DFT results

Rb2ReI6 [Fm-3m] by HSE12 (remark: not the ground state) -> largest atomic spin magnetic moment 2.474 Bohr magnetons